Q: What does G0W0+BSE give for KAsF4 (C2, No. 5) (under biaxial strain of +0.75% in the (001) plane)?
A: The lowest direct exciton binding energy is 2.253 eV, the energy of the first bright exciton is 6.304 eV and the RI at 589 nm (incl. excitons) is 1.503.

Task: estimate the PBEsol+D3(BJ) result for MgAu2ZnAl (P3m1, No. 156).
Answer: N(E) within ~0.2 eV of EF 0.233 states/eV per atom